DFT results

When a Hf atom (in Cl2HHfO; bonded to O and 2 Cl, and to 3 O of the surface) of the adsorbed product of the step O-HfCl3* + H2O → O-HfCl2(OH)* + HCl (earlier: HfCl4 binds at O-H and loses Cl as HCl) on a-InGaZnO₄ (6.9 OH/nm²) (coverage 0.86 per nm²) is calculated with r2SCAN+rVV10 (remark: one small patch, and a learned potential made the glass; the surface is metastable, as it has a lower form; the product may have lower forms), the d(Hf–O) is 2.12 Å, the shortest Hf–Cl bond is 2.40 Å, the longest Hf-Cl bond distance is 2.49 Å, the shortest Hf(adsorbate)–O(surface) bond length is 1.96 Å, the Hf-O bond length to surface (max) is 2.26 Å and the z coordinate relative to the highest non-hydrogen atom of the slab without adsorbate is 0.3 Å.